{"formula": "SrCaRhGa", "case": "thin (11-20)-oriented layer, approximately 11 Å thick, indexed in the unit cell of the ordered structure", "xc": "BEEF-vdW", "work function Φ [eV]": 3.23}